formula, space group, theory, result
BaMg6Sn6, "Immm, orthorhombic", DFT (r2SCAN), average Ba Bader charge 1.15 e; average Mg Bader charge 1.47 e; average Sn Bader charge -1.66 e
GeMg2Rh2, "Immm, orthorhombic", DFT (r2SCAN), Rh 4d projected DOS at the Fermi level (states/eV per Rh atom) 0.44; Ge 4s projected DOS at the Fermi level (states/eV per Ge atom) 0.083; Ge 4p projected DOS at the Fermi level (states/eV per Ge atom) 0.44
Y2GeTaN5, Cmc21, DFT (r2SCAN), number of electrons in occupied 4d states per Y atom 1.4; occupied Y 4d band center relative to the valence band maximum -2.81 eV; number of electrons in occupied 4s states per Ge atom 0.9; occupied Ge 4s band center relative to the valence band maximum -10.85 eV; number of electrons in occupied 4p states per Ge atom 1.2; occupied Ge 4p band center relative to the valence band maximum -4.54 eV
ClPRa2, "R-3m, rhombohedral", r²SCAN+rVV10, modulus of the chlorine nuclear quadrupole coupling e²Qq/h 2.24 MHz; position of the highest-frequency peak in the chlorine NQR spectrum 1.12 MHz
C2FKO4Sn, "P2_1/c, monoclinic", r²SCAN+rVV10, b-axis electron effective mass 2.4 mₑ; electron effective mass at 18° from the c axis 3.2 mₑ; electron effective mass m* along a direction tilted 18° from the reciprocal axis a* 6.6 mₑ
ordered Hg0.5Zn0.5Cl, "I4/mcm, tetragonal", r²SCAN+rVV10 shifted to the HSE06 gap, photon energy at which the direct absorption coefficient reaches 10 μm⁻¹ 1.49 eV; photovoltaic efficiency limit of a 0.5 μm film from direct optical transitions 18.7 %
As4Ba4Ga, "P4_2/nmc, tetragonal", r²SCAN+rVV10, ΔHf -1.19 eV per atom
Al2YZr, "Pmmm, orthorhombic", DFT (r2SCAN), principal component of the electric field gradient at the yttrium site 6.95 ×10²¹ V/m²; EFG asymmetry (Y) 0.71; principal component of the electric field gradient at the zirconium site -5.54 ×10²¹ V/m²; EFG asymmetry (Zr) 0.00; modulus of the zirconium nuclear quadrupole coupling e²Qq/h 23.6 MHz; position of the highest-frequency peak in the zirconium NQR spectrum 7.08 MHz